NbWS4 in Pm / r²SCAN+D4 / shear modulus: 36 GPa / elastic modulus: 88 GPa
MnPd3Cu4 in Immm / r²SCAN / formation enthalpy: -0.22 eV/atom
Li2BaMg(PO4)2 in P-3, (10-11) facet / r²SCAN / specific surface energy: 0.84 J m⁻²
CaAg2Al3 in P6/mmm, neutral vacancy on the Ca sublattice, μ_Ca at the Ca-rich limit / r²SCAN / ΔEf: 3.13 eV
HoNbB4 in Pbam / r²SCAN / mass density: 7.65 g cm⁻³ / energy above the lowest-energy combination of other phases: 137 meV/atom / D(EF): 0.14 per eV per atom
K2CeO3 in C2/m / r²SCAN / magnetic moment per atom: 0.00 μ_B/atom
Nb3NiSi3 in C2/m, (10-1) surface, no spin / PBEsol / E_vac − EF: 4.22 eV
Ba2SrTeO6 in R-3 / HSE06 / static relative permittivity: 17.6